{"formula": "anti-Ruddlesden-Popper Sr4Sb2O", "xc": "PBE", "electron band mass [mₑ]": 0.22}
{"formula": "HfTiO4", "sg": "Pmc21", "case": "+1.5% biaxial strain in the (100) plane", "xc": "AM05", "electron band mass [mₑ]": 1.38}